Computed values

According to r2SCAN+rVV10, CaAg2Te2 [P-3m1] has a pressure coefficient of the band gap dE_g/dP of 38.7 meV/GPa, a computed hydrostatic deformation potential of the gap (dE_g/dlnV) of -1.92 eV, a computed change in the smallest direct energy gap per unit volumetric strain of -1.92 eV and a bulk modulus under hydrostatic loading of 49.5 GPa.